Simulation summary

Q: What does DFT-r2SCAN give for TaNiPtZn in #216?
A: The ⟨q_Bader⟩(Ta) is 1.52 e, the ⟨q_Bader⟩(Ni) is -0.39 e, the ⟨q_Bader⟩(Pt) is -1.47 e and the ⟨q_Bader⟩(Zn) is 0.33 e.

Q: What does DFT-r2SCAN give for Nb3O7Cl in #62?
A: The electron mass parallel to the c-axis is 0.43 m_e, the conduction-band effective mass along b is 0.90 m_e and the effective electron mass in the a direction is 2.5 m_e.

Task: estimate the r2SCAN+rVV10 shifted to the HSE06 gap result for BiS2 in C2/m.
Answer: calculated energy difference ΔE (absorption onset minus band gap) 0.39 eV, direct-transition absorption onset at α = 10 × 10⁴ cm⁻¹ 2.53 eV, optical absorption coefficient for vertical transitions at a wavelength of 589 nm 0.36 per μm and ideal solar cell efficiency η (thickness L = 0.5 μm, direct absorption) 15.6 %

Task: estimate the DFT-r2SCAN result for Ag2Cr2SiS6 in #12.
Answer: Weiss constant θ -133 K